When the reaction Ir(hfac)(CO)2* → Ir(hfac)(CO)* + CO* on Ir(211) precovered with 7.7 CO per nm² (1.82 nm² cell, hfac: hexafluoroacetylacetonate) is calculated with harmonic transition-state theory on rev-vdW-DF2 (remark: this method missed its lab check on clean surfaces' barriers; it may split as it lands; may be too fast, as any rise to the separated fragments isn't counted), the log10 of the forward rate constant in s⁻¹ at 200 °C is 11.2, the log10 of the forward rate constant in s⁻¹ at 300 °C is 11.5 and the log10 of the forward rate constant in s⁻¹ at 400 °C is 11.8.
We ran optB86b-vdW on r²SCAN geometries on molybdenum diffusion via vacancies in hexagonal AlCV₂ (P6₃/mmc, No. 194) (Al-site substitutional–vacancy pair, vacancy also on the Al site) (remark: the same calculation in r2SCAN missed its lab check; diffusion in real samples may be far faster) and found that its activation energy for diffusion including the vacancy formation energy relative to bulk aluminum is 4.07 eV.
When the reaction Ge-O-H* + SiMe3(NMe2) → Ge-O-SiMe3* + HNMe2 (next cycle's ligand exchange; following O-H* + GeCl4 → O-GeCl3* + HCl and then O-GeCl3* + H2O → O-GeCl2(OH)* + HCl and then O-GeCl2(OH)* + H2O → O-GeCl(OH)2* + HCl and then O-GeCl(OH)2* + H2O → O-Ge(OH)3* + HCl; the grafted Ge is bonded to one O of the surface) on low-cristobalite SiO₂(101) carrying 4.9 single (Q³) SiOH groups per 100 Å² (1.63 nm² surface cell) is calculated with HSE06-D3(BJ)//r²SCAN+rVV10 with a CCSD(T) cluster correction (remark: not checked against measurements), the pre-reaction adsorption energy (negative = energetically favorable) is -1.00 eV, the reaction energy with reactants and products at infinite separation is -1.06 eV, the energy of reaction with all products still adsorbed, relative to the isolated reactants is -1.37 eV and the volatile by-product desorption energy is 0.32 eV.
We ran HSE06 on a complex of nitrogen at the oxygen position and magnesium at the hafnium position in ferroelectric orthorhombic HfO₂ (charge +2, spin 1/2, on the O site with 3 Hf at a mean 2.10 Å, about C1 symmetry, nucleus: Hf with 6 O at 2.05 to 2.22 Å and 1 N at 2.31 Å, 2.31 Å from the atom with the most spin) (remark: the electron may be partly the host's own) and found that its Voronoi spin population of the atom is 0.006 electrons and its d-orbital spin population in the atom's PAW sphere is 0.005 electrons.
We ran PBEsol ΔSCF on r²SCAN geometries on a complex of a hydrogen interstitial defect and indium at the gallium position in beta-Ga₂O₃ (charge +1, on the Ga site with 6 O at 1.94 to 2.07 Å, atom: In with 6 O at 2.06 to 2.26 Å, part of the defect) (remark: such values missed their lab check, which had only other elements) and found that its In 3d core-level shift with respect to In_Ga in the 0 charge state is 0.68 eV.
We ran LAK on r²SCAN geometries on an O atom (bonded to 4 In; 2.96 Å from the defect) at an O vacancy holding one H (charge +1; as H on metal; the missing O was bonded to 1 In and 2 Ga; nearest metals Ga at 1.8 Å, In at 1.9 Å, Ga at 2.8 Å, Ga at 3.3 Å and Ga at 3.4 Å) in amorphous mixed oxide of indium, gallium and zinc in the atomic proportions 2:3:1 (remark: such values missed their lab check; a learned potential made the glass) and found that its ¹⁷O quadrupole coupling constant (C_Q) is 1.66 MHz.
We ran r2SCAN on the interstitial-interstitial C–N complex in cubic Mo (Im3̄m, No. 229) (supercell of 108 sites, d(C–N) = 2.85 Å, 2 host neighbors in common, CN(C–Mo) = 6, CN(N–Mo) = 6) and found that its excess relaxation volume of the pair over the two separated defects combined is -0.8 Å³, its maximum displacement d_max of the host atoms is 0.41 Å, its Bader charge on C is -1.47 e, its d_min(C-Mo) is 1.97 Å, its Bader charge on N is -1.49 e and its d_min(N-Mo) is 1.96 Å.
We ran r²SCAN+rVV10 on the reaction GaCl3(g) → GaCl2* + Cl* (dissociative adsorption; GaCl2 goes to the N atom and Cl to the Al atom) at two top atoms that face each other across a trough (bare Al and bare N) on bare AlN(101̄0) surface (surface cell area 1.23 nm²) (remark: this method missed its lab check on barriers; other bonds change too) and found that its activation barrier relative to the adsorbed state is 0.25 eV, its transition state energy with respect to the isolated reactants is -3.73 eV and its reverse barrier is 0.05 eV.
When a free-standing Hf₀.₅Zr₀.₅O₂ slab (parent phase: non-polar orthorhombic Pbcn, orientation: (011), cation layers: 8) (indexed with a = 4.9 Å, b = 5.7 Å, c = 5.2 Å, alternating Hf/Zr layers, coverage of 3 H₂O per 38 Å² surface cell on each side) is calculated with r²SCAN on r²SCAN+rVV10 geometries (remark: not checked against measurements; sensitive to the arrangement of H), the absolute difference in E_vac between the top and bottom surfaces is 0.25 eV.
We ran HSE06 ΔSCF on r²SCAN geometries on a complex of arsenic at the germanium position and aluminum at the germanium position in rutile GeO₂ (P4₂/mnm, No. 136) (charge 0, atom: O with 1 As at 1.80 Å, 1 Al at 1.91 Å and 1 Ge at 1.93 Å, 1.8 Å from the defect) (remark: such values missed their lab check) and found that its O 1s BE shift vs. pristine crystal is 0.11 eV.
When Ir on In's site in In3AlAs4 (P-43m) (an ordered alloy) is calculated with HSE06 (remark: spin-orbit coupling matters here, and is left out; less sure for a partly filled d or f shell; a charge may not be stable), the trap level Et − Ev (2+/1+) is 0.16 eV, the trap depth Ec − Et (2+/1+) is 0.88 eV, the trap level Et − Ev (0/1−) is 0.95 eV and the trap depth Ec − Et (0/1−) is 0.08 eV.
When scission of surface-bound CH₂NH into surface-bound CH₂ and NH on the Si/Ti termination of Ti₅Si₃(0001) is calculated with optB88-vdW//rev-vdW-DF2 (remark: not checked against measurements; the program warned about an electronic state), the energy of reaction with all species adsorbed separately is -1.65 eV.
We ran HSE06 on As on Si's site next to Ti on Si's site in 4H-SiC (P63mc) (in its lowest form at each charge) (remark: not checked against measurements) and found that its V_rel (q = 0) is 9.0 Å³, its strain derivative of the formation energy in charge state 0 under tensile biaxial strain in the (001) plane is -282 meV/%, its strain derivative of the defect formation energy for uniaxial stress along [100] (tensile strain positive), charge state 0, minimum over defect orientations is -128 meV/% and its strain derivative of the defect formation energy for uniaxial stress along [100] (tensile strain positive), charge state 0, maximum over defect orientations is -104 meV/%.
We ran DD-RSH-CAM on silver at the aluminum position in zinc-blende AlP (F4̄3m, No. 216) and found that its zero-phonon energy for electron capture at a centre of charge 0 is 1.47 eV, its Franck–Condon shift for electron capture at charge 0 is 0.18 eV, its average phonon energy for electron capture in charge state 0 is 42 meV, its lower bound on the electron–phonon coupling strength (Huang–Rhys S) for electron capture at defect charge 0 is 4.4, its classical barrier height Eb for radiationless electron capture at defect charge 0 is 2.24 eV and its emission maximum assuming radiative electron capture by a center of charge 0 is 1.28 eV.
We ran PBEsol on HSE06 geometries on Ca on Al's site next to La on Al's site in alpha-Al2O3 (R-3c) (charge 0, spin 1/2, about C1 symmetry, nucleus: O with 4 Al at 1.84 to 1.98 Å, 2.74 Å from the atom with the most spin) and found that its isotropic ¹⁷O HFCC is -2.49 MHz, its ¹⁷O anisotropic hfi parameter (A∥ − a)/2 is -4.24 MHz, its quadrupolar coupling constant χ of oxygen-17 is 2.07 MHz and its Voronoi spin population of the atom is 0.025 electrons.
When solid In(tBu)3 (molecular solid, P21/c, 4 f.u. per primitive cell) is calculated with rev-vdW-DF2 (remark: this method missed its lab check on differences between like compounds; melting and decomposition are ignored; this method overstates metal-organics' vapor pressures, on average over tenfold; a very soft mode may overstate the entropy and pressure; this functional's sublimation energies depend on the pseudopotentials), the log10(p_vap/Pa) at 0 °C is -0.3, the log10(p_vap/Pa) at 25 °C is 1.2, the log10(p_vap/Pa) at 50 °C is 2.4, the log10(p_vap/Pa) at 100 °C is 4.4 and the T_subl at p_sat = 1 Torr is 317 K.